First-principles data

Task: estimate the CCSD(T)//PBE0-D3(BJ) result for the gas-phase reaction [Sr(OMe)2]2 → 2 Sr(OMe)2 (remark: not checked against measurements).
Answer: dissociation enthalpy (T = 298 K) 249.7 kJ/mol

Task: estimate the ωB97M-V/SMD//B3LYP-D4 result for the acid hydrolysis of the Si-O bond in the silicon oxynitride cluster model Si(NH<sub>2</sub>)<sub>2</sub>(OH)-OSiH<sub>3</sub> by aqueous H<sub>3</sub>O⁺ (3 further explicit waters, etchant at 1 mol/L, associative path) (remark: this method missed its lab check; probably overstates the barrier, as another protonated group would leave first).
Answer: electronic part (gas phase) of the Gibbs activation barrier at 25 °C 49.8 kJ/mol, continuum solvation correction ΔΔG_solv to the free-energy barrier at 25 °C 4.7 kJ/mol, ΔZPE‡ at 25 °C -8.4 kJ/mol, ΔH<sub>therm</sub> contribution to ΔG‡(25 °C) -6.7 kJ/mol and entropy term (-TΔS) of the free energy barrier at 25 °C 16.8 kJ/mol

Task: estimate the PBEsol ΔSCF on r²SCAN geometries result for a Ti atom (bonded to 6 N at 2.11 to 2.15 Å; 4.3 Å into the electrode from the electrode's outer plane) in a stack of TiN(001)/a-HfO<sub>2</sub>/TiN(001) stack with 5.2 extra O atoms per nm² (remark: atoms' shifts narrowly missed their lab check; one small model of the interface; the stack has a lower, rebuilt form).
Answer: Ti 2p3/2 core-level binding energy referenced to E<sub>F</sub> and calibrated against one experimental peak 455.51 eV, Ti 2p BE shift vs. the electrode-interior average 0.00 eV, ΔE<sub>B</sub>(Ti 2p, initial state) relative to the electrode interior mean 0.00 eV and Ti 2p ΔBE (screening contribution, vs. electrode-interior average) 0.00 eV

Q: What does HSE06 hybrid DFT give for wurtzite AlN with In on 8.33% of the cation sites, with the dopants filling whole columns along c (stress-free, Al44In4N48 cell, single domain) (remark: the same calculation in r2SCAN+rVV10 missed its lab check)?
A: The piezo coefficient d33 is 5.1 pm/V, the piezo coefficient d31 is -2.2 pm/V, the piezo coefficient d15 is -3.0 pm/V and the effective d33,f of a film clamped by its substrate, along c is 3.86 pm/V.

Q: What does r²SCAN+rVV10 give for polar orthorhombic (Pca21) ZrO<sub>2</sub> with Sr on 3.12% of the cation sites and compensating vacancies on 1.56% of the O sites ((111) film at -2% biaxial strain, one quasi-random Zr31SrO63 cell, single domain, axis 1 the long one and 3 along the polarization as counted from fluorite) (remark: not checked against measurements)?
A: The d33,f (clamped film, out-of-plane) is -4.67 pm/V.

Q: What does r²SCAN+rVV10//rev-vdW-DF2 give for cyclo[CH<sub>2</sub>CH<sub>2</sub>CH<sub>2</sub>CH<sub>2</sub>CH<sub>2</sub>CH]* on Rh(111) (remark: the same calculation in rev-vdW-DF2 missed its lab check; the slab's lower magnetic state isn't used)?
A: The formation energy referenced to gas-phase CH<sub>4</sub> and H<sub>2</sub> is 3.97 eV.

Task: estimate the HSE06 hybrid DFT result for interstitial P in β-MoSi2 (space group P6222) (remark: a lower state may be missing; a further charge may be stable; a charge may not be stable; this method missed its lab check).
Answer: q<sub>min</sub> (lowest stable charge state) -1 e

Task: estimate the r²SCAN+rVV10 result for single Cs atom on freestanding pristine monolayer MoSe<sub>2</sub> in the 1H phase (at the transition state for passing through).
Answer: distance from the sheet's mid-plane 0.00 angstrom, Bader charge on the Cs atom 0.54 e, local magnetic moment on the Cs atom from Hirshfeld partitioning 0.08 Bohr magnetons, total magnetisation 1 Bohr magnetons, distance of closest approach between Cs and Mo atoms 2.51 angstrom and distance of closest approach between Cs and Se atoms 2.87 angstrom